Compound & Method & Remark & Vibrational thermal conductivity κ$_{vib}$ (300 K) [W m-1 K-1] \\
\hline
glassy Co$_{60}$Zr$_{15}$B$_5$P$_{20}$ (at.%) & r2SCAN meta-GGA & a learned potential made the glass; this method failed its lab check & 0.70 \\
amorphous Co55Nb20Si15Hf10 & r2SCAN meta-GGA & a learned potential made the glass; this method failed its lab check & 0.61 \\
glassy W$_{61}$Co$_{39}$ (at.%) & r2SCAN meta-GGA & a learned potential made the glass; some cells are partly ordered; this method failed its lab check & 0.55 \\
glassy Co$_{42}$Fe$_{39}$B$_{10}$P$_9$ (at.%) & r2SCAN meta-GGA & a learned potential made the glass; this method failed its lab check & 0.87 \\
glassy Fe$_{48}$Co$_{22}$Ni$_{19}$P$_{11}$ (at.%) & r2SCAN meta-GGA & a learned potential made the glass; this method failed its lab check & 0.96 \\
glassy Co$_{86}$B$_{14}$ (at.%) & r2SCAN meta-GGA & a learned potential made the glass; this method failed its lab check & 0.99 \\
glassy Fe$_{57}$Hf$_{18}$B$_{25}$ (at.%) & r2SCAN meta-GGA & a learned potential made the glass; this method failed its lab check & 0.53 \\
glassy Co$_{62}$Cr$_{20}$Si$_{18}$ (at.%) & r2SCAN meta-GGA & a learned potential made the glass; some cells are partly ordered; this method failed its lab check & 0.89 \\
glassy Fe$_{67}$Si$_9$B$_{24}$ (at.%) & r2SCAN meta-GGA & a learned potential made the glass; this method failed its lab check & 0.86 \\
glassy Co$_{63}$Zr$_{15}$B$_{22}$ (at.%) & r2SCAN meta-GGA & a learned potential made the glass; this method failed its lab check & 0.78 \\
Fe$_{56}$B$_{22}$P$_{22}$ glass (at.%) & r2SCAN meta-GGA & a learned potential made the glass; this method failed its lab check & 0.71 \\
glassy Fe$_{64}$Ge$_{11}$B$_{25}$ (at.%) & r2SCAN meta-GGA & a learned potential made the glass; this method failed its lab check & 0.78 \\